Computed values

We ran DFT (r2SCAN) on Ca2LaTaO6 in P-1 (temperature: 300) and found that its c-axis lattice thermal conductivity at 300 K from the Boltzmann transport equation with r2SCAN is 2.52 W/m·K. We ran DFT (r2SCAN) on CaPtO3 in Cmcm (temperature: 300) and found that its c-axis lattice thermal conductivity at 300 K from the Boltzmann transport equation with r2SCAN is 21.52 W/m·K. We ran r²SCAN+rVV10 on PtSnTe in Pca2_1 (temperature: 300) and found that its c-axis lattice thermal conductivity at 300 K from the Boltzmann transport equation with r2SCAN is 11.07 W/m·K. We ran DFT (r2SCAN) on ZnBe3O4 in I-42m (temperature: 300, grain: 20) and found that its c-axis lattice thermal conductivity at 300 K from the Boltzmann transport equation with r2SCAN is 40.78 W/m·K. We ran r²SCAN+rVV10 on Ga2Te5 in I4/m (temperature: 300) and found that its c-axis lattice thermal conductivity at 300 K from the Boltzmann transport equation with r2SCAN is 4.24 W/m·K. We ran DFT (r2SCAN) on calcite-type GaBO3 (temperature: 300) and found that its c-axis lattice thermal conductivity at 300 K from the Boltzmann transport equation with r2SCAN is 17.47 W/m·K. When TlBa2Cd2V3O12 in I4_1/acd (temperature: 300) is calculated with DFT (r2SCAN), the c-axis lattice thermal conductivity at 300 K from the Boltzmann transport equation with r2SCAN is 1.29 W/m·K. We ran DFT (r2SCAN) on α-Mg3N2 (temperature: 300) and found that its c-axis lattice thermal conductivity at 300 K from the Boltzmann transport equation with r2SCAN is 14.47 W/m·K. When GaAl4N5 in P3m1 (temperature: 300, grain: 20) is calculated with DFT (r2SCAN), the c-axis lattice thermal conductivity at 300 K from the Boltzmann transport equation with r2SCAN is 59.58 W/m·K. When MgAl2As2Se in Imm2 (temperature: 300) is calculated with r²SCAN+rVV10, the c-axis lattice thermal conductivity at 300 K from the Boltzmann transport equation with r2SCAN is 27.30 W/m·K. We ran DFT (r2SCAN) on BeSiO3 in Ibam (temperature: 300) and found that its c-axis lattice thermal conductivity at 300 K from the Boltzmann transport equation with r2SCAN is 30.15 W/m·K and its ratio of lattice thermal conductivity to coefficient of linear thermal expansion at 300 K (r2SCAN) is 8.78 MW/m. When half-Heusler YNiBi (temperature: 300) is calculated with DFT (r2SCAN), the c-axis lattice thermal conductivity at 300 K from the Boltzmann transport equation with r2SCAN is 7.39 W/m·K. When Ge4SiTe5 in R3m (temperature: 300) is calculated with r²SCAN+rVV10, the c-axis lattice thermal conductivity at 300 K from the Boltzmann transport equation with r2SCAN is 1.54 W/m·K. When Te2Se in C2 (temperature: 300) is calculated with r²SCAN+rVV10, the c-axis lattice thermal conductivity at 300 K from the Boltzmann transport equation with r2SCAN is 2.85 W/m·K. We ran r²SCAN+rVV10 on CsRbSnSiTe4 in P2_1/c (temperature: 300) and found that its c-axis lattice thermal conductivity at 300 K from the Boltzmann transport equation with r2SCAN is 0.19 W/m·K. When ZnB2O4 in I-4 (temperature: 300) is calculated with DFT (r2SCAN), the c-axis lattice thermal conductivity at 300 K from the Boltzmann transport equation with r2SCAN is 28.94 W/m·K.